DFT results

r2SCAN+U gives tetragonal CuFeTeO6 [P42nm] a size of the spin moment per copper atom with spin-orbit interaction included of 0.99 μ_B, a size of the spin moment per iron atom with spin-orbit interaction included of 3.94 μ_B and a total spin magnetic moment with spin-orbit coupling of 3.00 μB per formula unit.
r2SCAN+rVV10 gives monoclinic RbCuUSe4 [P21/m] a size of the spin moment per uranium atom with spin-orbit interaction included of 1.40 μ_B and a total spin magnetic moment with spin-orbit coupling of 1.13 μB per formula unit.
r²SCAN predicts that monoclinic HfZr2Fe [C2/m] has a size of the spin moment per zirconium atom with spin-orbit interaction included of 0.17 μ_B and a size of the spin moment per iron atom with spin-orbit interaction included of 1.62 μ_B.
r2SCAN+U+rVV10 gives monoclinic CuZrI6 [C2] a size of the spin moment per copper atom with spin-orbit interaction included of 0.24 μ_B.
r2SCAN+rVV10 gives rhombohedral Tl3U3ZrS8 [R-3m] a size of the spin moment per uranium atom with spin-orbit interaction included of 2.26 μ_B, a size of the spin moment per zirconium atom with spin-orbit interaction included of 0.25 μ_B and a total spin magnetic moment with spin-orbit coupling of 8.62 μB per formula unit.
r²SCAN gives CrUOSe2 [C2/m] a size of the spin moment per uranium atom with spin-orbit interaction included of 2.06 μ_B and a total spin magnetic moment with spin-orbit coupling of 5.89 μB per formula unit.
r²SCAN predicts that BiFeIO6 [P-31c] has a size of the spin moment per iron atom with spin-orbit interaction included of 3.78 μ_B.
r²SCAN gives La2RhIr3Sb4 [P-4m2] a size of the spin moment per rhodium atom with spin-orbit interaction included of 0.38 μ_B.
r²SCAN predicts that cubic TaCoIrCu [F-43m] has a size of the spin moment per cobalt atom with spin-orbit interaction included of 1.35 μ_B and a size of the spin moment per iridium atom with spin-orbit interaction included of 0.19 μ_B.
r²SCAN gives monoclinic Mn2Pd3Pt2 [C2/m] a size of the spin moment per manganese atom with spin-orbit interaction included of 4.09 μ_B.
r²SCAN gives monoclinic K3NpO4 [P2/c] a size of the spin moment per neptunium atom with spin-orbit interaction included of 1.65 μ_B and a total spin magnetic moment with spin-orbit coupling of 1.88 μB per formula unit.
r²SCAN gives monoclinic Cu2HgF4 [C2/c] a size of the spin moment per copper atom with spin-orbit interaction included of 0.63 μ_B and a total spin magnetic moment with spin-orbit coupling of 1.62 μB per formula unit.
r²SCAN gives WMoCr [Amm2] a size of the spin moment per tungsten atom with spin-orbit interaction included of 0.18 μ_B.
r2SCAN+rVV10 predicts that orthorhombic BaAgPuTe3 [Cmcm] has a size of the spin moment per plutonium atom with spin-orbit interaction included of 4.80 μ_B and a total spin magnetic moment with spin-orbit coupling of 4.87 μB per formula unit.
r2SCAN+rVV10 predicts that tetragonal LaCeCu2Bi2Sb2 [P4mm] has a size of the spin moment per cerium atom with spin-orbit interaction included of 0.97 μ_B.
r²SCAN gives tetragonal MnNi9Sn2 [P4/mmm] a size of the spin moment per manganese atom with spin-orbit interaction included of 3.59 μ_B and a total spin magnetic moment with spin-orbit coupling of 6.65 μB per formula unit.